Calculated properties

Calculations on Al4 Au1 Ni1 Sr2 (#38) (-3% biaxial strain in the (001) plane, other dimensions held) with DFT (PBEsol) (remark: doubtful) yield a strain-induced change in total energy of 22.32 meV/atom. With MACE-MPA-0+D3(BJ) (machine-learned potential), we obtain for Ga2 S1 Te2 (#12) (+1.2% shear strain between [001] and [010]) a strain-induced change in total energy of 0.120 meV/atom and a σ_shear of 0.107 GPa. Calculations on AgAlO2 (P63/mmc) (+2.4% biaxial strain in the (11-20) plane, other dimensions held) with PET-OMAD-S (machine-learned potential) yield a strain-induced change in total energy of 16.40 meV/atom and a direction-averaged in-plane stress σip (positive for tension) of 9.348 GPa. With EAM (force field), we obtain for Co2 Fe2 Ni1 (#160) (-1.2% biaxial strain in the (0001) plane) a strain-induced change in total energy of 3.382 meV/atom and a direction-averaged in-plane stress σip (positive for tension) of -4.231 GPa. With PET-OMat-S (machine-learned potential), we obtain for Ag1 O6 Os1 Ta1 (#149) (+1% biaxial strain in the (0001) plane) a strain-induced change in total energy of 1.938 meV/atom and a direction-averaged in-plane stress σip (positive for tension) of 2.355 GPa. Calculations on In3 Pd2 Pt1 Ti3 (#189) (+3.6% uniaxial strain along [0001]) with HSE06 hybrid DFT (remark: doubtful) yield a strain-induced change in total energy of 8.515 meV/atom and a longitudinal stress in uniaxial tension (+) or compression (−) of 4.025 GPa. With DFT (PBEsol), we obtain for tetragonal strontium stannate (-3% biaxial strain in the (001) plane) a strain-induced change in total energy of 22.37 meV/atom and a direction-averaged in-plane stress σip (positive for tension) of -9.125 GPa. Calculations on antifluorite magnesium germanide (#225) (+2% uniaxial strain along [001]) with SevenNet-0 (machine-learned potential) yield a strain-induced change in total energy of 1.520 meV/atom and a longitudinal stress in uniaxial tension (+) or compression (−) of 1.112 GPa.